Simulation summary

monoclinic Y2GeSiO7 (space group No. 8), neutral silicon-on-germanium antisite defect, 55 atoms per supercell
functional: PBEsol
calculated widest gap near the Fermi level: 4.497 eV
calculated gap between filled and empty levels: 4.497 eV

CaH2O2, 2D form
functional: r²SCAN
calculated widest gap near the Fermi level: 4.456 eV
calculated gap between filled and empty levels: 4.456 eV

monoclinic TiMg2SiO6 (space group No. 8), neutral oxygen vacancy (next to 1 Si), 30 atoms per supercell
functional: PW91
calculated widest gap near the Fermi level: 0.999 eV
calculated gap between filled and empty levels: 0.808 eV

trigonal Zn5CdO6 (space group No. 156), iron-on-zinc substitution (site 1 of 5), site fraction 1/15
functional: PBEsol
remark: doubtful: the moment doesn't fit the electron count, so bands are partly filled on this k-mesh
calculated widest gap near the Fermi level: 0.204 eV
calculated gap between filled and empty levels: 0.000 eV